Rb<sub>4</sub>GeSe<sub>4</sub> in P4<sub>2</sub>/nmc
functional: r2SCAN+rVV10
effective mass of electrons: 0.47 m₀